DFT results

When germanium replacing aluminum in cubic AlAs (charge state +1) is calculated with HSE, the distance from Ge to As (the 4 nearest As) is 2.46 Å and the stretching force constant between Ge and As (the 4 nearest As) is 6.5 eV/Å².